At the DFT-r2SCAN level, an O atom (bonded to 2 In and 1 Ga at 1.86 to 2.16 Å) in a-InGaZnO₄ at a low density of 5.24 g/cm³ (undefected host, quenched structure no. 6) (remark: such values missed their lab check; a learned potential made the glass) shows an oxygen-17 quadrupolar coupling C_Q of 4.25 MHz and an asymmetry parameter η of the electric field gradient tensor of 0.89.